Calculated properties

## Y$_{4}$Co$_{18}$NiOs (space group Imm2)
r²SCAN results
formation energy per atom: -0.1 eV per atom

## CdGaBiSe (space group P63mc)
r2SCAN+rVV10 results
bulk modulus K: 48 GPa

## LaTi$_{4}$Pd$_{2}$ (space group P4/nmm)
r²SCAN results
cell volume per atom: 20 Å³ per atom

## Ti3TcO8 (space group C222)
HSE06 results
calculated VBM–CBM gap: 2.4 eV